DFT results

r2SCAN meta-GGA gives Cu₃(CO₃)₂(OH)₂ (P2₁/c, no. 14) an effective density of states at the valence band edge at 300 K of 8.5e+20 per cm³, an energy offset ΔE to the next same-spin valence band of 0.00 eV and an energy offset to the valence-band maximum of the other spin channel of 0.09 eV.
r2SCAN meta-GGA predicts that Rb₃CmO₄ (P2/c, no. 13) has an effective density of states at the valence band edge at 300 K of 1.3e+20 per cm³, an energy offset ΔE to the next same-spin valence band of 0.39 eV and an energy offset to the valence-band maximum of the other spin channel of 1.05 eV.
r²SCAN+rVV10 gives RbAgRuCl₆ (C2, no. 5) an effective density of states at the valence band edge at 300 K of 1.1e+20 per cm³, an energy offset ΔE to the next same-spin valence band of 0.04 eV and an energy offset to the valence-band maximum of the other spin channel of 0.32 eV.
r²SCAN+U+rVV10 predicts that CsSrTiBr₆ (P1, no. 1) has an effective density of states at the valence band edge at 300 K of 1.6e+20 per cm³, an energy offset ΔE to the next same-spin valence band of 1.02 eV and an energy offset to the valence-band maximum of the other spin channel of 1.11 eV.
r²SCAN+rVV10 predicts that K₃TlPu₂S₆ (C2/m, no. 12) has an effective density of states at the valence band edge at 300 K of 1.3e+20 per cm³, an energy offset ΔE to the next same-spin valence band of 0.36 eV and an energy offset to the valence-band maximum of the other spin channel of 0.11 eV.
r²SCAN+rVV10 gives C₃₀H₃₆Cl₄Mn₂N₆ (P1̄, no. 2) an effective density of states at the valence band edge at 300 K of 7.2e+20 per cm³, an energy offset ΔE to the next same-spin valence band of 0.00 eV and an energy offset to the valence-band maximum of the other spin channel of 1.92 eV.
r2SCAN meta-GGA predicts that Li₈PuO₆ (R3̄, no. 148) has an effective density of states at the valence band edge at 300 K of 6.9e+20 per cm³, an energy offset ΔE to the next same-spin valence band of 0.13 eV and an energy offset to the valence-band maximum of the other spin channel of 2.05 eV.
r²SCAN+rVV10 gives Rb₂CeScS₄ (P2/m, no. 10) an effective density of states at the valence band edge at 300 K of 1.1e+21 per cm³, an energy offset ΔE to the next same-spin valence band of 1.94 eV and an energy offset to the valence-band maximum of the other spin channel of 1.98 eV.
r²SCAN+rVV10 predicts that ScPuCl₅ (C2/c, no. 15) has an effective density of states at the valence band edge at 300 K of 3.4e+20 per cm³ and an energy offset ΔE to the next same-spin valence band of 0.14 eV.
r²SCAN+U predicts that LiCr₂VO₆ (R3, no. 146) has an effective density of states at the valence band edge at 300 K of 1.7e+20 per cm³, an energy offset ΔE to the next same-spin valence band of 0.12 eV and an energy offset to the valence-band maximum of the other spin channel of 1.43 eV.
r2SCAN meta-GGA gives Rb₄CdPu₃O₁₂ (Im3̄m, no. 229) an effective density of states at the valence band edge at 300 K of 3.3e+19 per cm³, an energy offset ΔE to the next same-spin valence band of 0.26 eV and an energy offset to the valence-band maximum of the other spin channel of 1.12 eV.
r²SCAN+rVV10 gives C₁₈H₃₀N₈NiO₁₀ (P1̄, no. 2) an effective density of states at the valence band edge at 300 K of 5.7e+20 per cm³, an energy offset ΔE to the next same-spin valence band of 0.11 eV and an energy offset to the valence-band maximum of the other spin channel of 0.15 eV.